Relaxed structures from a DFT study of N on O's site next to Ti on Zr's site in ZrO2 (P21/c); on the O site with 3 Zr at a mean 2.09 Å

They can include metastable forms, forms that only their symmetry keeps from distorting, and reference structures, such as a clean host or a free molecule. Many lattices were held, and may come from another functional. Learned potentials proposed many of the starting structures, and made any amorphous part.

A supercell with the defect (1 N, 95 O, 1 Ti and 47 Zr atoms, charge +2, net moment 1 μB), relaxed in HSE06:
144
Lattice="-4.2917 -10.4497 -5.2508 4.2917 -10.4497 5.2508 -11.1685 5.2249 5.2802" pbc="T T T"
Zr -3.414 -10.257 -3.733
O -4.981 -9.131 -2.741
O -4.696 -11.824 -2.548
O -4.495 -6.571 -2.489
O -7.721 -9.648 -1.954
O -2.624 -14.777 -1.84
O -2.658 -9.574 -1.837
O -2.576 -4.208 -1.841
Zr -6.075 -5.466 -1.519
Zr -5.998 -10.606 -1.416
Zr -3.819 -13.284 -1.103
Zr -8.951 -8.089 -1.105
Zr -3.791 -8.041 -1.091
O -7.227 -12.146 -0.851
O -2.106 -17.374 -0.77
O -2.137 -12.153 -0.781
O -7.254 -6.97 -0.79
O -12.43 -6.913 -0.755
O -2.114 -6.912 -0.777
O -0.21 -19.63 -0.11
O -5.373 -14.398 -0.139
O -0.228 -14.396 -0.123
O -10.522 -9.184 -0.115
O -5.359 -9.176 -0.091
O -0.23 -9.171 -0.124
O -10.542 -3.962 -0.102
O -5.315 -3.953 -0.103
O -0.271 -3.913 -0.115
O -4.909 -11.705 0.146
O -10.071 -6.521 0.135
O -4.939 -6.491 0.146
O -8.158 -8.799 0.734
O -3.051 -13.968 0.781
O -3.034 -8.731 0.797
O -13.359 -3.532 0.828
O -8.194 -3.546 0.787
O -2.899 -3.491 0.812
N -2.46 -1.063 0.95
Zr -1.345 -18.062 1.109
Zr -6.485 -12.839 1.106
Zr -1.349 -12.846 1.101
Zr -11.647 -7.62 1.123
Zr -6.497 -7.605 1.127
Zr -1.324 -7.622 1.106
Ti -1.195 -2.623 1.113
Zr -11.651 -2.391 1.137
Zr -6.529 -2.395 1.13
Zr -4.244 -15.454 1.532
Zr 0.908 -15.442 1.523
Zr -9.393 -10.232 1.538
Zr 0.91 -10.241 1.545
Zr -9.409 -5.013 1.542
Zr 0.944 -5.03 1.521
Zr -4.352 0.266 1.457
Zr -4.229 -10.217 1.562
Zr -4.212 -5.004 1.556
O -2.541 -16.588 1.854
O -7.689 -11.363 1.851
O -2.535 -11.351 1.853
O -12.898 -6.166 1.879
O -7.717 -6.167 1.878
O -2.532 -6.132 1.854
O -7.698 -0.908 1.867
O -5.806 -14.327 2.504
O -0.664 -14.345 2.522
O -10.964 -9.116 2.52
O -5.806 -9.09 2.525
O -0.635 -9.124 2.507
O -10.975 -3.893 2.529
O -5.798 -3.872 2.511
O -0.641 -3.872 2.459
O -5.817 1.356 2.512
O -5.337 -1.322 2.743
O -5.358 -17.02 2.765
O -10.507 -11.805 2.772
O -5.36 -11.783 2.767
O -0.212 -11.818 2.782
O -10.537 -6.566 2.771
O -0.203 -6.567 2.751
O -5.353 -6.542 2.769
O -10.524 -1.345 2.775
O -8.624 -14.752 3.422
O -3.472 -14.78 3.422
O -8.608 -9.508 3.398
O -3.477 -9.539 3.434
O 1.727 -9.498 3.384
O -8.617 -4.3 3.401
O -3.466 -4.32 3.418
O -8.631 0.903 3.435
Zr -6.916 -15.894 3.75
Zr -6.92 -10.663 3.743
Zr -1.795 -10.684 3.733
Zr -1.775 -5.461 3.742
Zr -12.076 -0.217 3.748
Zr -12.067 -10.673 3.759
Zr -12.092 -5.449 3.757
Zr -6.925 -5.435 3.751
Zr -6.935 -0.227 3.753
Zr 0.493 -8.048 4.144
Zr -9.802 -13.267 4.192
Zr -4.687 -13.288 4.161
Zr 0.41 -13.311 4.164
Zr -9.829 -8.056 4.175
Zr -4.689 -8.048 4.175
Zr -9.831 -2.851 4.17
Zr -4.663 -2.815 4.151
Zr -9.821 2.405 4.171
O -2.988 -12.172 4.475
O -8.133 -12.134 4.511
O -2.981 -6.919 4.484
O -8.134 -1.707 4.502
O -8.166 -6.868 4.554
O 1.932 -11.804 4.873
O -1.106 -9.171 5.13
O -6.228 -3.951 5.147
O -6.248 -9.175 5.153
O -10.945 -11.711 5.413
O -5.792 -11.724 5.4
O -0.698 -11.721 5.382
O -10.963 -6.493 5.413
O -5.801 -6.496 5.402
O -0.639 -6.494 5.382
O -10.939 -1.254 5.396
O -5.788 -1.277 5.384
O -11.03 3.884 5.396
O -9.043 -8.776 6.03
O 1.236 -8.751 6.024
O -9.028 -3.586 6.038
O -3.892 -3.499 6.032
O -9.06 1.69 6.044
O -3.911 -8.735 6.058
Zr -7.363 -7.621 6.388
Zr -2.217 -7.591 6.366
Zr -7.35 -2.399 6.364
Zr -5.111 -10.224 6.796
Zr -5.084 -4.994 6.781
O -8.575 -11.354 7.15
O -3.398 -6.112 7.107
O -8.554 -0.931 7.128
O -8.639 -6.278 7.316
O -6.668 -9.1 7.789
O -6.685 -3.906 7.788
O -6.206 -6.542 8.023
Zr -7.711 -5.363 8.979
